We ran HSE06 on a neutral lanthanum monovacancy (14-fold site) in Mg$_3$La$_4$ [P2/m] (28-atom host supercell, Mg-rich regime) (remark: doubtful: it includes the strain energy of another functional's geometry) and found that its formation energy is 0.61 eV.
When a neutral Ge-on-Ru antisite in YbRu2Ge2 [I4/mmm] (25-atom cell, from the pure elements) is calculated with AM05 (remark: doubtful: it includes the strain energy of another functional's geometry), the formation energy is 1.36 eV.